First-principles data

Calculations on a Sn atom occupying a Sc lattice site in Tl₂ScLaSe₄ (P2/m) (1 in 4) with DFT-r2SCAN yield a substitution energy E_sub of 4.13 eV. With DFT-PBEsol, we obtain for Sc₃YSb₃Te (Amm2) a V/N of 25.5 Å³/atom. Calculations on a neutral Ga interstitial in In6GaBi (P4/mmm) (32-atom cell) with DFT-r2SCAN yield a D(E) averaged from about 0.4 eV below to about 0.4 eV above E_F of 0.426 states/eV per atom. With WC, we obtain for Nb₂TaHf₄C₇ (Cm) a D(E) averaged from about 0.4 eV below to about 0.4 eV above E_F of 0.270 states/eV per atom. With DFT-PBEsol, we obtain for the (001) surface of FePt2 (I4/mmm) (11.3 Å film) an E_surf of 1.87 J/m^2. With r²SCAN+SOC, we obtain for a Na atom occupying a Ta lattice site (site 1 of 2) in 6R-tantalum diselenide (R3m) (1 in 8) (remark: doubtful: the cells may differ in a second way, such as a distortion that only some of them made, so their differences needn't come from the stated change) a D(E) averaged from about 0.4 eV below to about 0.4 eV above E_F of 0.454 states/eV per atom. With DFT-r2SCAN, we obtain for Ti₂NbHf₃C₆ (C2/m) a lattice parameter along the a axis of 16.58 Å, a unit-cell edge length b of 3.195 Å and a c-axis lattice parameter of 5.525 Å. Calculations on Zn substituting for Cu (4-fold site) in Sr3Cu9Al2 (C2/m) (1 in 18) with DFT-PBEsol yield a D(E) averaged from about 0.4 eV below to about 0.4 eV above E_F of 0.452 states/eV per atom. Calculations on AlFe₄Hf₅ (P4/mmm) with DFT-r2SCAN (remark: doubtful) yield a V/N of 16.2 Å³/atom. Calculations on PbBa₂F₆ (Immm) with DFT-PBEsol yield a bulk modulus B of 66 GPa. With DFT (LDA), we obtain for Cu₂SiO₃ (Cmc2₁) a computed energy gap of 1.35 eV. Calculations on a K atom occupying a Ba lattice site in TaBaSe₃ (P6₃/mmc) (1 in 6) with DFT (LDA) yield a D(E) averaged from about 0.4 eV below to about 0.4 eV above E_F of 0.301 states/eV per atom.